Computed values

DD-PBE0 on HSE06 geometries predicts that C on O's site next to Ca on Ga's site in β-Ga2O3 (C2/m) (charge 0, spin 1/2, on the O site with 3 Ga at a mean 1.91 Å and the Ga site with 6 O at a mean 2.00 Å, about C1 symmetry, nucleus: Ga with 5 O at 1.99 to 2.08 Å and 1 C at 2.06 Å, 2.06 Å from the atom with the most spin) (remark: the isotropic part lacks core polarization) has a Fermi contact term for ⁶⁹Ga of -55.3 MHz and an axial hyperfine coupling constant b of ⁶⁹Ga (with A∥ = a + 2b) of 5.98 MHz. r²SCAN on HSE06 geometries predicts that the Zn_Ga–V_Ga center in GaN (gallium mononitride) (charge -1, spin 3/2, about C1 symmetry, nucleus: Ga with 4 N at 1.93 to 1.95 Å, 3.86 Å from the atom with the most spin) (remark: the isotropic part lacks core polarization; in a test radical the isotropic part was over 25% off the all-electron value) has a Fermi contact term for ⁶⁹Ga of -33.3 MHz and an axial hyperfine coupling constant b of ⁶⁹Ga (with A∥ = a + 2b) of -0.35 MHz.